First-principles data

DFT (PBE) predicts that an isolated sheet of tin monoxide has an electron affinity (EA) of 3.2 eV.
DFT (PBEsol) gives cubic TiNb3Li4 [No. 229] (-3% biaxial strain in the (111) plane, other dimensions held) a lowest zone-center optical phonon frequency (negative if imaginary) of 50.94 cm⁻¹.
DFT (PBEsol) predicts that rhombohedral MgInGaO4 [No. 160] (remark: without LO-TO splitting) has a highest Γ-point phonon frequency of 645 cm⁻¹.
DFT (PBEsol) gives trigonal ordered Mg0.5Cd0.5S [No. 156] a low-frequency dielectric constant of 8.
DFT-LDA gives Ba2TiTaO6 [P4/mmm] (+2% biaxial strain in the (100) plane) a computed band gap Eg of 0.0 eV.
DFT (PBE) predicts that rhombohedral SbAlNP [No. 160] has a heat of formation of 0.0 eV/atom.
RPBE gives tetragonal ordered Hf0.5Zr0.5Zn3 [No. 107] (on the lattice of HfZrAl6) a computed band gap Eg of 0.0 eV.
WC gives hexagonal Y2ScAlO6 [No. 187] (at 3 GPa) a computed band gap Eg of 3.1 eV.
DFT (PBEsol) predicts that rhombohedral ordered ZnS0.5Se0.5 [No. 160] (+0.8% uniaxial strain along [0001]) has a mean transverse normal strain of -0.201 %.
r2SCAN meta-GGA gives cubic CuBi [No. 225] a computed band gap Eg of 0.0 eV. When CuBi (phase not stated) is measured, the band gap is 0 eV (a metal, no gap).
DFT (PBE) predicts that orthorhombic ordered Sn0.75Si0.25O2 [No. 65] (at 10 GPa) has a harmonic mean of the directional hole effective masses of 1.508 m0.
r2SCAN+D3(BJ) predicts that rock-salt calcium oxide has a bulk elastic modulus of 121 GPa. Experimentally, it has a bulk modulus of 113 GPa (lime, 298 K).
WC predicts that rhombohedral ordered HgS0.2Te0.8 [No. 160] has a computed band gap Eg of 0.0 eV.
PET-OMat-S+D3(BJ) (machine-learned potential) predicts that Rb2AgInCl6 double perovskite (-0.5% biaxial strain in the (001) plane) has a cell volume per atom of 28 Å³ per atom.
vdW-DF-cx gives hexagonal SbBN2 [No. 187] a cell volume per atom of 12 Å³ per atom.
revPBE gives orthorhombic KVSO6 [No. 19] (remark: doubtful: the cell may not be fully relaxed) a computed lowest direct bandgap of 1.798 eV.
DFT-LDA predicts that tetragonal cobalt(II) sulfide [No. 129] has a computed band gap Eg of 0.0 eV.
DFT (PBE) gives rhombohedral ScInGa2O6 [No. 146] an electron effective mass of 0.30 m0.
r2SCAN meta-GGA predicts that tetragonal Ca2LaCP [No. 99] (at 2 GPa) has a cell volume per atom of 25 Å³ per atom.
PBE+D3(BJ) predicts that beta-germanium nitride [No. 176] (remark: doubtful: it includes the strain energy of another functional's geometry) has an energy difference ΔE with respect to the P31c phase of 0.94 meV atom⁻¹.
DFT (PBEsol) predicts that an isolated sheet of ordered Bi2Te1.5Se1.5 has an ionization potential of 5.7 eV.
mBJ gives orthorhombic ordered Hf0.25Zr0.75O2 [No. 38] (at 15 GPa) an electron effective mass of 1.04 m0.
DFT (PBE) gives tetragonal Pb3S2Se [No. 139] a heat of formation of -0.6 eV/atom.
PET-MAD-S 1.6 (machine-learned potential) predicts that tetragonal ordered Sc0.5In0.5N [No. 123] (+0.5% uniaxial strain along [001]) (remark: without LO-TO splitting) has a highest Γ-point phonon frequency of 509 cm⁻¹.